Calculations on NiCu [Pmma] with r²SCAN yield an energy of formation of 0.1 eV/atom.
With r²SCAN, we obtain for YNiGa3 [Pnma] an energy of formation of -0.6 eV/atom.